Calculated properties

RbKTa2Te2O12 (C2221), (100) surface by r²SCAN => VBM depth below vacuum 6.55 eV
(1 0 0) CdF<sub>2</sub>·2H<sub>2</sub>O surface (I-4m2) by r2SCAN+rVV10 => VBM depth below vacuum 8.15 eV
(0 1 0) Zn<sub>2</sub>SnGeN<sub>4</sub> surface (Pmn2<sub>1</sub>) by r2SCAN+rVV10 => VBM depth below vacuum 5.50 eV
(2 0 1) La<sub>2</sub>BeAl<sub>2</sub>O<sub>7</sub> surface (P-42<sub>1</sub>m) by r²SCAN => VBM depth below vacuum 5.93 eV
(0 0 1) AlAsSe<sub>3</sub> surface (C2/m) by r2SCAN+D4 => VBM depth below vacuum 6.13 eV
(0 0 1) Ag<sub>2</sub>SiS<sub>3</sub> surface (P2<sub>1</sub>/c) by r²SCAN => VBM depth below vacuum 5.74 eV
(1 0 0) Zn<sub>2</sub>GeTe<sub>4</sub> surface (I-4) by r2SCAN+rVV10 => VBM depth below vacuum 4.96 eV
(1 1 0) B3 aluminum phosphide surface by r²SCAN => VBM depth below vacuum 5.96 eV
(1 0 0) SnGe<sub>3</sub>O<sub>8</sub> surface (Cmmm) by r²SCAN => VBM depth below vacuum 7.81 eV
(1 0 5) Ba<sub>3</sub>Cu<sub>2</sub>Se<sub>2</sub>F<sub>4</sub> surface (I4/mmm) by r²SCAN => VBM depth below vacuum 2.95 eV
(21-34) Sc<sub>3</sub>RhO<sub>6</sub> surface (R-3) by r²SCAN => VBM depth below vacuum 4.45 eV
NaAlO<sub>2</sub> (sodium aluminate) (Pnma), (0 0 1) surface by r2SCAN+rVV10 => VBM depth below vacuum 4.52 eV